First-principles data

We ran r2SCAN+rVV10 on orthorhombic ordered Rb$_{0.2}$K$_{0.8}$Br in #71 and found that its electron DOS mass m$_{de}$ is 0.38 m_0, its electron effective density of states (Nc) at 300 K is 5.9e+18 cm⁻³, its energy separation between the two lowest conduction bands is 1.24 eV, its effective hole mass is 3.2 m_0, its density of states effective mass of holes is 5.3 m_0 and its effective density of states for holes at T = 300 K is 3.1e+20 cm⁻³.
We ran r2SCAN+rVV10 on Ag2MgGeSe4 in I-4 and found that its m$_h$ (∥ ab) is 1.2 m_0 and its m$_h$* along c is 0.64 m_0.
We ran r2SCAN+rVV10 on triclinic C$_{22}$H$_{28}$Cd$_2$Cl$_2$N$_4$O$_6$ in #2 and found that its elastic modulus c$_{24}$ is -4.9 GPa, its elastic modulus c$_{25}$ is -0.8 GPa, its elastic modulus c$_{26}$ is 2.2 GPa, its elastic modulus c$_{34}$ is 0.9 GPa, its elastic modulus c$_{35}$ is 6.2 GPa and its elastic modulus c$_{36}$ is 0.8 GPa.
When orthorhombic Nb$_3$InC in #63 is calculated with DFT (r2SCAN), the intensity reflection coefficient at 450 nm is 51 %, the intensity reflection coefficient at 550 nm is 50 %, the intensity reflection coefficient at 633 nm is 53 % and the intensity reflection coefficient at 650 nm is 54 %.
When NaCO2Cl in C2/m is calculated with DFT (r2SCAN), the energy separation ΔE to the next valence band is 0.00 eV.
We ran r2SCAN+U on orthorhombic Ba$_3$Cr$_2$SbO$_9$ in #40 and found that its per-atom electron population of the occupied Ba(5p) states is 5.9, its occupied Ba 5p band centre relative to the VBM is -11.17 eV, its per-atom electron population of the occupied Cr(3d) states is 4.1, its occupied Cr 3d band centre relative to the VBM is -2.70 eV, its per-atom electron population of the occupied Sb(5s) states is 0.6 and its occupied Sb 5s band centre relative to the VBM is -8.87 eV.
We ran DFT (r2SCAN) on tetragonal Ni$_2$AuGa$_2$ in #127 and found that its ε$_2$ at 3 eV excluding the intraband (Drude) term is 13 and its ε$_2$ at 5 eV excluding the intraband (Drude) term is 11.
When rhombohedral Ba$_2$RuPtGa$_6$ in #166 is calculated with DFT (r2SCAN), the elastic modulus c$_{11}$ is 126 GPa, the elastic modulus c$_{12}$ is 53.0 GPa, the elastic modulus c$_{13}$ is 55.6 GPa, the elastic modulus c$_{33}$ is 126 GPa, the elastic modulus c$_{44}$ is 52.5 GPa and the elastic modulus c$_{14}$ is -20.7 GPa.
When tetragonal YCoRuP$_2$ in #119 is calculated with DFT (r2SCAN), the enthalpy of formation is -1.02 eV atom⁻¹.
We ran DFT (r2SCAN) on AgZn6Ga in Amm2 and found that its width of the energy range where the principal components of Re ε differ in sign is 0.00 eV and its average interband ε₂ between 800 and 2500 nm is 81.
When orthorhombic Cs$_2$BeTe$_2$ in #72 is calculated with r2SCAN+rVV10, the electron DOS mass m$_{de}$ is 1.5 m_0, the electron effective density of states (Nc) at 300 K is 4.6e+19 cm⁻³, the energy separation between the two lowest conduction bands is 0.04 eV, the effective hole mass is 1.4 m_0, the density of states effective mass of holes is 1.6 m_0 and the effective density of states for holes at T = 300 K is 5.1e+19 cm⁻³.
When orthorhombic Mo$_4$N$_3$ in #44 is calculated with DFT (r2SCAN), the ε$_2$ at 0.5 eV excluding the intraband (Drude) term is 81, the ε$_2$ at 0.75 eV excluding the intraband (Drude) term is 41, the ε$_2$ at 1 eV excluding the intraband (Drude) term is 43, the ε$_2$ at 1.25 eV excluding the intraband (Drude) term is 34, the ε$_2$ at 1.5 eV excluding the intraband (Drude) term is 26 and the ε$_2$ at 2 eV excluding the intraband (Drude) term is 25.
When monoclinic MnGa$_2$Br$_2$Cl$_6$ in #12 is calculated with r2SCAN+U+rVV10, the spacing between the uppermost valence band and the next one of like spin is 0.00 eV.
When cubic Ba$_2$CdPoO$_6$ in #225 is calculated with r2SCAN shifted to the HSE06 gap, the RI (long-wavelength limit) is 2.23, the clamped-ion dielectric permittivity ε(∞) is 4.95, the index of refraction at 589 nm is 2.34, the energy at which direct absorption first reaches 1 per micrometre is 1.63 eV, the calculated E$_{onset}$ − E$_g$ is 0.74 eV and the energy at which direct absorption first reaches 10 per micrometre is 2.89 eV.
We ran r2SCAN+rVV10 on BaAlSbSe4 in P21/m and found that its elastic modulus c$_{46}$ is -3.6 GPa.
When CaPd2P2 in P4/nmm is calculated with DFT (r2SCAN), the color coordinate L* is 80, the redness (a*) is -2, the CIE 1976 b* coordinate is 25 and the CIELAB chroma is 25.
When monoclinic C$_7$H$_{13}$N$_3$O$_5$ in #4 is calculated with r2SCAN+rVV10, the mean C Bader volume is 6.4 Å^3, the mean H Bader volume is 5.0 Å^3, the mean O Bader volume is 14.0 Å^3 and the mean N Bader volume is 14.6 Å^3.
We ran DFT (r2SCAN) on rhombohedral Mg$_2$NF in #166 and found that its mean Mg Bader volume is 5.1 Å^3, its mean N Bader volume is 18.4 Å^3 and its mean F Bader volume is 15.4 Å^3.
We ran DFT (r2SCAN) on Ir5ZnAl4 in P4/mmm and found that its elastic modulus c$_{11}$ is 425 GPa, its elastic modulus c$_{12}$ is 160 GPa, its elastic modulus c$_{13}$ is 163 GPa, its elastic modulus c$_{33}$ is 410 GPa, its elastic modulus c$_{44}$ is 141 GPa and its elastic modulus c$_{66}$ is 143 GPa.
We ran DFT (r2SCAN) on CaRuIrSi2 in I-4m2 and found that its Ir–Si nearest-neighbor distance is 2.37 Å, its Ru–Si nearest-neighbor distance is 2.37 Å and its Ca–Si nearest-neighbor distance is 3.20 Å.
We ran DFT (r2SCAN) on orthorhombic AgMgF$_3$ in #62 and found that its enthalpy of formation is -2.78 eV atom⁻¹.
We ran r2SCAN+U on trigonal CsYPuI$_6$ in #149 and found that its Bader partial charge averaged over Cs sites is 0.86 e, its Bader partial charge averaged over Y sites is 1.97 e, its Bader partial charge averaged over Pu sites is 1.47 e and its Bader partial charge averaged over I sites is -0.72 e.
We ran r2SCAN+U on orthorhombic Zn$_3$MnO$_4$ in #31 and found that its magnetic moment per atom is 0.62 μB per atom.
When tetragonal Sr$_2$MnPt$_3$Sn$_4$ in #115 is calculated with DFT (r2SCAN), the magnetic moment per atom is 0.38 μB per atom.
We ran DFT (r2SCAN) on calcium vanadate fluorapatite (Ca$_5$V$_3$O$_{12}$F) and found that its V–O nearest-neighbor distance is 1.70 Å, its Ca–O nearest-neighbor distance is 2.33 Å and its Ca–F nearest-neighbor distance is 2.34 Å.
We ran DFT (r2SCAN) on InB3O6 in C2 and found that its electron effective mass at 10° from the c axis is 0.56 m_0, its effective electron mass at 10° to the a* axis is 0.64 m_0 and its electron effective mass along b is 0.68 m_0.
We ran DFT (r2SCAN) on triclinic LaBO$_3$ in #2 and found that its per-atom electron population of the occupied La(5d) states is 1.1, its occupied La 5d band centre relative to the VBM is -2.75 eV, its per-atom electron population of the occupied La(4f) states is 0.2, its occupied La 4f band centre relative to the VBM is -1.69 eV, its per-atom electron population of the occupied B(2p) states is 1.0 and its occupied B 2p band centre relative to the VBM is -3.90 eV.
We ran DFT (r2SCAN) on monoclinic Na$_3$HfV$_2$Se$_6$ in #12 and found that its hole effective mass along [010] is 1.8 m_0, its m$_h$* (9° from a) is 2.3 m_0 and its hole effective mass m$_h$* at 9° from the (001) normal is 7.5 m_0.
We ran r2SCAN+rVV10 on monoclinic Fr$_2$SiTe$_4$ in #12 and found that its Bader partial charge averaged over Fr sites is 0.79 e, its Bader partial charge averaged over Si sites is 1.00 e and its Bader partial charge averaged over Te sites is -0.64 e.
When CuZn2AlS4 in I-42m is calculated with DFT (r2SCAN), the m$_h$ (∥ ab) is 1.8 m_0 and the m$_h$* along c is 1.2 m_0.
We ran r2SCAN+U on monoclinic Ti$_5$TaO$_{12}$ in #12 and found that its bulk modulus B is 232 GPa.
When orthorhombic K$_2$MgCuH$_5$ in #36 is calculated with r2SCAN with spin–orbit coupling, the spin-splitting energy ΔE (VB) is 73 meV and the spin-orbit-induced spin splitting in the conduction band is 11 meV.